First-principles data

DFT-HSE06 predicts that a substitutional Sn impurity at the B site in Al7BN8 in Cm (an ordered alloy) has a distance between Sn and its nearest neighbor N in the +1 charge state of 2.04 angstrom, an off-center distance of the Sn dopant, charge state +1 of 0.08 angstrom, a distance between Sn and its nearest neighbor N in the -1 charge state of 2.13 angstrom and an off-center distance of the Sn dopant, charge state -1 of 0.18 angstrom.
DD-RSH-CAM predicts that a substitutional Sn impurity at the Al site in ordered Ga0.125Al0.875N in Cm (an ordered alloy, on the 4b site with 4 N neighbours at a mean 1.89 Å) has a distance between Sn and its nearest neighbor N in the +1 charge state of 2.01 angstrom, an off-center distance of the Sn dopant, charge state +1 of 0.02 angstrom, a distance between Sn and its nearest neighbor N in the -1 charge state of 2.13 angstrom and an off-center distance of the Sn dopant, charge state -1 of 0.09 angstrom.
DFT-HSE06 predicts that Sn on Ta's site in Ta3N5 in Cmcm (on the 8f site with 6 N neighbours at a mean 2.09 Å) has a distance between Sn and its nearest neighbor N in the +3 charge state of 2.03 angstrom, an off-center distance of the Sn dopant, charge state +3 of 0.52 angstrom, a distance between Sn and its nearest neighbor N in the -1 charge state of 2.03 angstrom and an off-center distance of the Sn dopant, charge state -1 of 0.07 angstrom.
DFT-r2SCAN predicts that Sn on Al's site in ScAl7N8 in Cm (an ordered alloy, on the 2a site with 4 N neighbours at a mean 1.91 Å) has a distance between Sn and its nearest neighbor N in the -1 charge state of 2.13 angstrom and an off-center distance of the Sn dopant, charge state -1 of 0.24 angstrom.